| Crystal | Symmetry | System | Theory | Result |
|---|---|---|---|---|
| BiSnAsSe | F-43m | - | a learned potential, which relaxed it where DFT didn't | MLIP-relaxed volume 26.20 Å^3/atom; formation energy from geometry optimization with a machine learning interatomic potential alone -0.191 eV/atom; energy above the hull after geometry optimization with a machine-learning force field alone 65 meV/atom |
| Na₂TeBr₆ | R-3 | - | rev-vdW-DF2 | formation enthalpy -0.93 eV/atom |
| Ca2Ti2O5Cl2 | I4/mmm | - | rev-vdW-DF2 | average volume per atom 15.4 Å^3/atom |
| (10-10) NiAs-type BiNi surface | - | - | PET-MAD, on a structure that it relaxed and DFT didn't | H adsorption energy from a machine-learned potential (structure relaxed with the same potential) -0.50 eV; E_ads(CH₃) from MLIP relaxation 0.96 eV; difference in adsorption energies (H minus CH₃) from geometry optimisation with a machine-learned force field -1.46 eV |
| SrIF | R-3m | - | r2SCAN meta-GGA | magnetization M 0.00 μ_B/atom |
| ScRhSi | Pnma | (101) surface | r2SCAN meta-GGA | surface energy 1.65 J m-2 |
| Sn₂ThO₄ | I4/mmm | - | r2SCAN+rVV10 | theoretical Eg 1.59 eV |
| ZnK₂P₂O₆ | P-42₁m | - | r2SCAN meta-GGA | mass per unit volume 3.06 g/cm^3; ΔE vs. competing phases 69 meV/atom; cohesive energy Ec 4.67 eV/atom |